| Compound | Case | Theory | Remark | Change in the ferromagnetic slab's spin moment on coating [μB per molecule] |
|---|---|---|---|---|
| bare Co(0001) surface | ordered monolayer of the phosphonic acid C12H27O3P (R-PO(OH)2 → RPO3H* + ½ H2, R = dodecyl), 3.17 molecules per nm², 1 per cell | r2SCAN+rVV10 on rev-vdW-DF2 geometries | not checked against measurements; uncertain by about 0.2 μB | 0.4 |